Simulation summary

We ran r²SCAN on ScTi2N3 (Immm, orthorhombic) and found that its quadrupole coupling size (Ti) is 7.33 MHz and its highest NQR line (Ti) is 1.57 MHz.

When MnPd4Sb (C2/m) is calculated with r²SCAN, the quadrupole coupling size (Sb) is 49.0 MHz and the highest NQR line (Sb) is 14.3 MHz.

We ran r²SCAN+U on SmCrO4 (I4122, tetragonal) and found that its quadrupole coupling size (O) is 2.71 MHz and its highest NQR line (O) is 0.725 MHz.

When La2MgPt3Ge4 (P-4m2) is calculated with r²SCAN, the quadrupole coupling size (Mg) is 3.25 MHz and the highest NQR line (Mg) is 0.975 MHz.